Calculated properties

With PBE, we obtain for ZrTa<sub>2</sub>NbN<sub>4</sub> [P3m1, No. 156] a calculated band gap E<sub>g</sub> of 0.00 eV.
With PBEsol, we obtain for Hg2SSe [P63mc] (remark: doubtful) a formation energy from the elements of -0.22 eV per atom.
With PBEsol, we obtain for Cd3TeO6 [P21/c] (remark: doubtful) a direction-averaged hole mass m<sub>h</sub> (harmonic mean) of 1.643 m_e.
Calculations on BiS<sub>2</sub> [C2/m, No. 12] (uniaxial strain ∥ [100]: -1.6%) with MACE-MPA-0+D3(BJ) (machine-learned potential) yield an average volume per atom of 23.1 Å3/atom.
With PBE0@PBE, we obtain for chalcopyrite ZnSnP<sub>2</sub> a calculated band gap E<sub>g</sub> of 2.31 eV. Measurements on it find a band gap of 1.45 eV (chalcopyrite).
With optB88-vdW, we obtain for LiCuO2 [C2/m] (at 2.5 GPa) (remark: without LO-TO splitting) a highest phonon wavenumber at q = 0 (without LO–TO splitting) of 617 1/cm.
Calculations on TaMn<sub>3</sub>B<sub>4</sub>O<sub>12</sub> [R32, No. 155] with PBE+U yield a net spin moment of 0.70 μB/atom.
Calculations on ordered In<sub>0.5</sub>Ga<sub>0.5</sub>Sb [Pmmn, No. 59] (under 8 GPa pressure) with LAK yield a DOS within ~0.2 eV of E<sub>F</sub> of 0.372 states/eV per atom.
With PBE, we obtain for ZrSiO<sub>4</sub> [C222<sub>1</sub>, No. 20] a volumetric mass density of 2.362 g/cm³, a mean NN distance of 1.737 Å, a lattice parameter a of 11.29 Å, a lattice constant b of 11.40 Å, a lattice parameter c of 8.011 Å and an avg. NN distance at the Zr site (4 neighbors) of 1.960 Å. Experiment gives ZrSiO4 (phase not stated) a density of 4.6 g/cm³ (tetragonal).
Calculations on HfC [P6<sub>3</sub>mc, No. 186] (biaxial ε<sub>∥</sub> = -1.5%, (0001) plane) with PBE yield an E<sub>strain</sub> of 3.320 meV per atom and an average in-plane stress (tensile positive) of -2.345 GPa.
Calculations on WNbSe<sub>2</sub>Te<sub>2</sub> [P3m1, No. 156] with rev-vdW-DF2 yield a DOS within ~0.2 eV of E<sub>F</sub> of 0.570 states/eV per atom.
With WC, we obtain for TiMoC [R3m, No. 160] a DOS within ~0.2 eV of E<sub>F</sub> of 0.729 states/eV per atom and a mean magnitude of the group velocity on the Fermi surface of 2.630 10⁵ m/s.